DFT results

formula, system, theory, remark, shortest V-O bond distance [angstrom], distance from V to its farthest bonded O neighbor [angstrom], shortest V-Cl bond distance [angstrom], distance from V to its farthest bonded Cl neighbor [angstrom], adsorbate–surface V–O bond length [angstrom], z − z(top heavy atom of the adsorbate-free surface) [angstrom]
α-cristobalite SiO2 (101) with silanol number αOH = 4.9 nm⁻² (single silanols), "V atom (in Cl2H2O2V; bonded to 2 O and 2 Cl, and to O of the surface) of the adsorbed product of the step O-VOCl2* + H2O → O-VCl2(OH)2* (earlier: VOCl3 binds at O-H and loses Cl as HCl), adsorbate coverage of 0.61 per nm²", r2SCAN+rVV10, the product may have lower forms, 1.72, 1.82, 2.13, 2.38, 1.75, 1.5